[DFT (r2SCAN)] tetragonal tungsten monoboride: interband ε_2 at 0.5 eV = 80, interband ε_2 at 0.75 eV = 59, interband ε_2 at 1 eV = 42, interband ε_2 at 1.25 eV = 44, interband ε_2 at 1.5 eV = 33, interband ε_2 at 2 eV = 30